Calculated properties

PBEsol on HSE06 geometries gives the Ta_Zr-Mg_Zr associate in baddeleyite (ZrO2) (charge 0, spin 1/2, about C1 symmetry, nucleus: Zr with 7 O at 2.06 to 2.26 Å, 2.26 Å from the atom with the most spin) (remark: this charge is never the stable one; the isotropic part is numerically unsure by about 3 MHz; the isotropic part lacks core polarization) an a_iso(⁹¹Zr) of 8.30 MHz.
DFT (r2SCAN) gives S on O's site next to Zr on Si's site in alpha-quartz SiO2 (space group P3221) (net spin 1 μB at charge +3 and 0 μB at charge +2, in a metastable form at charge +2) (remark: it has rearranged away from the named sites; an unsure charge correction; from an extrapolated curve; such values missed their lab check) an E_rel (q = +3, from the q = +2 geometry) of 1.68 eV.
DFT (r2SCAN) gives an O atom (bonded to 3 In and 1 Zn; 2.93 Å from the defect) at an O vacancy holding two H (charge 0; as one H on metal and a hydroxyl; the missing O was bonded to 2 In and 1 Ga; nearest metals Ga at 1.9 Å, In at 2.3 Å, In at 2.5 Å, Zn at 3.2 Å and Zn at 3.8 Å) in amorphous mixed oxide of indium, gallium and zinc in the atomic proportions 5:1:6 (remark: such values missed their lab check; a learned potential made the glass; it may ionize in a larger cell) a ¹⁷O C_Q of 3.78 MHz and a quadrupolar asymmetry parameter η_Q of 0.57.
r2SCAN ΔSCF on r2SCAN+rVV10 geometries gives a C atom (bonded to 3 H and Ga; one of 3 alike) of intact adsorbed GaMe3 on hydroxylated (001) face of anatase-phase TiO2 bearing 4.7 terminal OH groups per square nanometer (θ = 0.78 nm⁻²) (remark: not checked against measurements; the real surface's full reconstruction is left out) a C 1s core-electron binding energy shift (ΔCEBE) from C attached to 3 H and one Ga in gaseous Me3Ga of -1.06 eV, an initial-state contribution to the C 1s core-level shift relative to C bonded to 3 H and Ga in gaseous GaMe3 of 0.05 eV and a ΔBE_final(C 1s) vs. gas-phase GaMe3, C with 3 H and Ga neighbours of -1.11 eV.
LAK on r2SCAN geometries gives amorphous indium-gallium oxide (1:5 In:Ga) (free of defects) (remark: such values missed their lab check; a learned potential made the glass) a ¹⁷O ⟨abs(C_Q)⟩ (mean over 8 quenched cells) of 4.62 MHz, a mean absolute ¹⁷O quadrupolar coupling constant C_Q (minimum of 8 quenched samples) of 4.49 MHz, a maximum over 8 quenched structures of the average absolute quadrupolar coupling C_Q for ¹⁷O of 4.90 MHz, a 1σ scatter of the mean absolute C_Q = e²qQ/h of ¹⁷O over 8 quenched samples of 0.17 MHz, an average magnitude of the ⁷¹Ga quadrupole coupling constant C_Q, mean of 8 quenched samples of 16.9 MHz and an average magnitude of the ⁷¹Ga quadrupole coupling constant C_Q, minimum of 8 quenched samples of 15.8 MHz.
RPBE//rev-vdW-DF2 predicts that the reaction Co(iPr-dad)2* → Co(CH3CH(CH3)NCHCNCH(CH3)CH3)(iPr-dad)* + H* on Si-terminated CoSi2(111) precovered with 2.0 N(CH3)2 per nm² (1.49 nm² cell, iPr-dad: 1,4-diisopropyl-1,4-diazabutadiene) (remark: the barrier may be too high, as the path starts above the reactants' lowest state) has a change in transition-state energy from the clean surface, with both energies relative to the gas of 1.14 eV.
PBE0-D3(BJ)/SMD//B3LYP-D4 with no outer waters gives the aqueous equilibrium [WO4]²⁻ + C3H6O3 ⇌ [WO3(C3H4O3)]²⁻ + H2O (ligand, in any protonation state: L-lactate) (remark: not checked against measurements, and ωB97M-V/SMD's mean absolute error on binding constants is 9.3 log units) a logarithmic equilibrium constant log K at 25 °C of 6.8.
r2SCAN+rVV10 gives a (001)-oriented LaNiO3/P4mm-KNbO3/LaNiO3 heterostructure with LaO-terminated electrodes under short-circuit boundary conditions (17 cation planes thick, ending in NbO2, cubic perovskite LaNiO3 strained to fit the film, started as one domain, polarity named as it started, planes counted from the interface that the polarization points away from) (remark: not checked against measurements; the film split into two opposed domains, so its polarization and field are only means) a local density of states at the Fermi energy in cation plane 13 of 0.79 per eV per cation, a local density of states at the Fermi energy in cation plane 14 of 0.0085 per eV per cation, a local density of states at the Fermi energy in cation plane 15 of 0.49 per eV per cation, a local density of states at the Fermi energy in cation plane 16 of 0.0056 per eV per cation and a local density of states at the Fermi energy in cation plane 17 of 0.48 per eV per cation.